Simulation summary

Formula  Space group  System  Method  Remark  Result
C5H4N2O2  P2_1/m, No. 11  ε_[010] = -3%, uniaxial  SCAN+rVV10  -  calculated smallest direct gap 3.161 eV
AlIrTiBe  F-43m, No. 216  -  B1WC  -  calculated smallest direct gap 1.874 eV; shear modulus (Hill average) 84.27 GPa; Young's modulus (Hill average) 221.7 GPa; elastic constant C11 247.4 GPa; elastic constant C12 176.5 GPa; elastic constant C44 148.5 GPa
Cu4BaSe3  Cmcm, No. 63  ε_biax = -1.5% in the (100) plane  DFT-r2SCAN  -  calculated smallest direct gap 0.499 eV
inverse spinel magnesium orthotitanate  Imma, No. 74  ε_biax = +3% in the (010) plane  DFT-r2SCAN  -  calculated smallest direct gap 2.824 eV
ZrSeTe  I2_12_12_1, No. 24  -  GW (G0W0 from PBEsol)  -  calculated smallest direct gap 2.455 eV
ordered BeGe0.5Si0.5Bi2  I-4, No. 82  -  DFT-HSE06  doubtful  calculated smallest direct gap 0.383 eV
Zn3Pb3SeTe5  Cm, No. 8  -  DFT-HSE06  -  calculated smallest direct gap 1.212 eV
K3AuSn4  Pmmn  at 1 GPa  M06-SX  -  calculated smallest direct gap 1.063 eV